First-principles data

TlPd4Mg3 in Im-3m by r2SCAN → net spin moment 0.00 μB/atom